{"compound": "polar orthorhombic (Pca21) HfO2 with Sc on 6.25% of the cation sites and compensating vacancies on 1.56% of the O sites", "system": "clamped to the polar phase's (001) plane at -1% biaxial strain, in its own lowest orientation, one quasi-random Hf30Sc2O63 cell", "method": "LDA", "remark": "not checked against measurements", "ΔE relative to the polar Pca2_1 film [meV per formula unit]": 0.0}
{"compound": "single W adatom on Al(111) with both in-plane lattice constants reduced by 1.5%", "method": "transition-state theory on PBEsol", "remark": "not checked against measurements; the adatom is metastable, as it's lower once it enters or rearranges the surface; the prefactor is assumed, and may be tenfold off", "surface-diffusion hop rate per path, lowest-barrier direction, 25 °C [s⁻¹]": 3.8e+10, "surface-diffusion hop rate per path, lowest-barrier direction, 100 °C [s⁻¹]": 1.3e+11}
{"compound": "aqueous conversion of [Ce(CH3O3S)(H2O)8]²⁺ (tricapped trigonal prismatic, doublet, ligand bound by 1 sulfuryl O) to [Ce(CH3O3S)(H2O)7]²⁺ (tricapped trigonal prismatic, doublet, ligand bound by 2 sulfuryl O)", "system": "balanced by liquid water; ligand, in any protonation state: methanesulfonate", "method": "r2SCAN-D4/SMD//B3LYP-D4 with no outer waters", "remark": "not checked against measurements; Ce's f orbital was held fixed, which can move it by several kJ/mol", "standard ΔG at 25 °C [kJ mol⁻¹]": -0.6}
{"compound": "WS2", "system": "recoiling W atom, 2H polytype, bonded to 6 S, 150-atom cell at 0 K, at r2SCAN+rVV10's lattice, kicked about 3° off [10-10], 65° from pointing at a bonded neighbour, on a line that passes 1.4 Å from the W atom 2.8 Å ahead, one trajectory after a recoil of 35.7 eV", "method": "r2SCAN molecular dynamics", "number of displaced atoms remaining (interstitial, off-site or antisite)": 2, "N_repl (same-species replacements)": 1, "final displacement of the primary knock-on atom [Å]": 3.4}
{"compound": "rock-salt MgO", "system": "(Li_Mg–B_Mg) defect complex, charge +1, spin 1/2, about Cs symmetry, nucleus: Mg with 6 O at 2.04 to 2.14 Å, 2.14 Å from the atom with the most spin, mean of 2 alike", "method": "PBEsol on HSE06 geometries", "remark": "HSE06, which gave the structure, may spread the hole too far; the isotropic part lacks core polarization", "isotropic hyperfine constant a(²⁵Mg) [MHz]": 1.85, "anisotropic ²⁵Mg hyperfine coupling constant b (A∥ = a + 2b) [MHz]": -0.10}
{"compound": "the reaction Zr(CH3O)(CH3)* → Zr(CH3)* + CH3O* on Al-terminated D023-ZrAl3(110)", "method": "harmonic transition-state theory on optB88-vdW//rev-vdW-DF2", "remark": "the same calculation in rev-vdW-DF2 missed its lab check on barriers", "decadic logarithm of the forward rate coefficient in s⁻¹ at 200 °C": -0.2, "decadic logarithm of the forward rate coefficient in s⁻¹ at 300 °C": 1.9, "decadic logarithm of the forward rate coefficient in s⁻¹ at 400 °C": 3.4, "log10 of the reverse rate constant in s⁻¹ at 300 °C, per site at unit coverages": 3.9}
{"compound": "N on As's site with added H near the interface of Al2O3 on As-terminated In0.5Ga0.5As(001)", "system": "d = 3.8 Å into In₀.₅Ga₀.₅As, interface 1: upper As-term. In₀.₅Ga₀.₅As(001)/Al₂O₃", "method": "TASK", "remark": "one site in one model; a metastable level in HSE06; the same calculation in HSE06 missed its lab check", "defect transition level (+1/0) above E_V of In₀.₅Ga₀.₅As [eV]": 0.63}
{"compound": "short-circuited RuO₂(100)/Pca2_1-Hf₀.₅Zr₀.₅O₂(001)/RuO₂(100) heterostructure with each electrode terminated by its O plane", "system": "8 cation planes thick, ordered alloy, rutile RuO2 strained to fit the film, abrupt single-domain model, polarization counted from cubic fluorite, with 1 O added for each outermost cation at its top interface, polarized away from the top interface", "method": "spin-polarized r2SCAN+rVV10 on geometries relaxed without spin", "remark": "not checked against measurements; an energy is sensitive to spin; the reference film became distorted at an interface; includes any change in the interface's reconstruction", "uncorrected ΔE_ox (stoichiometric → oxidised interface, vs. O₂ at 0 K) [eV per O added]": 0.62}
{"compound": "TiN(001)/a-SiO₂/TiN(001) stack with 1.7 extra O atoms per nm²", "system": "O atom (bonded to 1 Si at 1.61 Å and 1 Ti at 1.96 Å with an angle of 130°; 2.4 Å from the defect's centre; 2.0 Å into the amorphous SiO2 from the electrode's outer plane) at an O vacancy (2.0 Å into the amorphous SiO2 from the electrode's outer plane) in a stack", "method": "LAK ΔSCF on r2SCAN geometries", "remark": "atoms' shifts narrowly missed their lab check; one small model of the interface; the shift's zero is unsure by a few tenths of an eV", "O 1s XPS peak shift toward higher binding energy relative to the mean line of defect-free a-SiO₂ at 3–5.5 Å from the metal [eV]": -2.21}
{"compound": "Be-substituted rocksalt CaO (4 Be_Ca per 16-f.u. cell)", "system": "single stress-free SQS, space group P1, pseudocubic axes a ≤ b ≤ c, single-domain response at 0 K and constant strain", "method": "GGA-PBEsol", "remark": "the same calculation in r2SCAN+rVV10 missed its lab check", "isotropic average of the static dielectric tensor": 11.7, "static relative permittivity along the a axis": 10.7, "static dielectric tensor component ε_bb": 12.2, "static dielectric tensor component ε_cc": 12.1}
{"compound": "α-cristobalite SiO₂(101) slab with single (Q3) silanols at a coverage of 4.9 nm⁻²", "system": "O atom (in C5H5MgO3; bonded to C and O; accepting an H bond from O; one of 2 alike) of the adsorbed product of the step O-Mg(C5H5)* + O3 → O-Mg(C5H5O3)* (earlier: MgCp2 binds at O-H and loses Cp as CpH), areal coverage of 0.61 per square nanometer", "method": "HSE06 ΔSCF on r2SCAN+rVV10 geometries", "remark": "its lab check passed, but had no case like this; the product may have lower forms; less sure, as electrons probably drifted into a level that the hole pulls down", "O 1s BE (vs. E_vac of the adsorbate-free surface, one-point calibration to experiment) [eV]": 538.45, "O 1s binding energy shift relative to the substrate peak [eV]": 0.50}
{"compound": "interstitial O near the interface of amorphous ZrO2 on amorphous Al2O3", "system": "4.3 Å into the amorphous ZrO2 from interface 1, bonded to 1 O + 2 Zr at charge +2, bonded to 3 Zr at charge -2", "method": "HSE", "remark": "one site in one model", "net spin polarization N↑ − N↓ in charge state -1 [μ_B]": 1, "O–Zr bond length, the shortest bond of the O atom, in charge state -1 [Å]": 2.095, "partial charge of the oxygen atom from intrinsic atomic orbitals, charge state -1 [e]": -0.73, "maximum Hirshfeld spin moment on a single atom (O), charge state -1 [μ_B]": 0.61}
{"compound": "the reaction Ru(Me-amd)(CO)* → Ru(Me-amd)* + CO* on Al/Ru-terminated RuAl(110)", "system": "Me-amd: N,N'-dimethylacetamidinate", "method": "rev-vdW-DF2", "remark": "this method puts whole depositions too far uphill", "ΔE_r (each adsorbed species calculated separately) [eV]": -0.11}
{"compound": "conversion of adsorbed Ta(N(CH₃)₂)4(NH₃) into adsorbed Ta(N(CH₃)₂)4(NH₂) plus adsorbed H on the N-terminated (101̄1) surface of ε-TaN", "method": "RPBE//rev-vdW-DF2", "E_a from the adsorbed reactant [eV]": 0.42}
{"compound": "clean a-HfO₂ slab", "system": "C atom (in CH3O; bonded to 3 H and O) of reacted MeOH (split into CH3O (on Hf) and H (on O)), areal coverage of 0.84 per square nanometer", "method": "PBEsol ΔSCF on r2SCAN+rVV10 geometries", "remark": "not checked against measurements; one small patch, and a learned potential made the glass; other products may be lower", "C 1s XPS chemical shift from C bound to 3 H and one O in gaseous methanol [eV]": -1.44}
{"compound": "4H-SiC", "space_group": "P63mc", "system": "B on Si's site next to Cl on C's site, 4H polytype, charge +1, spin 1/2, on the hexagonal site of C and the quasi-cubic site of Si, about C1 symmetry, nucleus: Si with 3 C at 1.83 Å, 1 Cl at 2.48 Å and 3 Si at 2.64 Å, with the most spin", "method": "r2SCAN on HSE06 geometries", "∫(ρ↑ − ρ↓) dV over the atom's Voronoi cell [electrons]": 0.320}